ordered In$_{0.75}$Ga$_{0.25}$Te$_{0.25}$Se$_{0.75}$ (space group P3m1) was studied in PBE+D3(BJ), where its atomic volume equals 29.4 Å3/atom.

Within DFT (r2SCAN), TiMoRu$_3$Co$_3$ (space group P4mm) (at 2 GPa) is found to have a unit cell dimension a of 3.691 Å, a lattice constant c of 7.394 Å, a crystal density of 10.28 g/cm³, an average distance from each atom to its closest neighbor of 2.549 Å, a minimum first-shell distance around Co of 2.503 Å and a longest Co bond length in the first coordination shell of 2.610 Å.

V$_2$WNb (space group Fm$\bar{3}$m) was studied in PET-OMat-S (machine-learned potential), where its Voigt–Reuss–Hill shear modulus equals 23.59 GPa, its polycrystalline Young's modulus (Hill) equals 68.05 GPa, its elastic stiffness c11 equals 259.5 GPa, its elastic stiffness c12 equals 164.2 GPa, its elastic stiffness c44 equals 14.12 GPa and its polycrystalline Poisson's ratio ν (Hill average) equals 0.442.

A sheet of Mo2S3Se (+1.5% uniaxial strain along a shortest lattice vector, other dimensions held) was studied in DFT-PBE (remark: doubtful), where its ionisation energy equals 5.51 eV.